Within r2SCAN meta-GGA, HfWN2 in P-6 (+1.5% biaxial strain in the (0001) plane) is found to have an out-of-plane strain normal to (0001) of -0.686 %.
Within DFT (PBEsol), CaZn2P2 in P-3m1 (-2% biaxial strain in the (0001) plane) is found to have an out-of-plane strain normal to (0001) of 1.123 %.
Within DFT (PBE), ZrTa5C6 in P-3m1 (-3% biaxial strain in the (0001) plane) is found to have an out-of-plane strain normal to (0001) of 2.180 %.
Within rev-vdW-DF2, WVS2Se2 in P3m1 (-1.2% biaxial strain in the (0001) plane) is found to have an out-of-plane strain normal to (0001) of 0.541 %.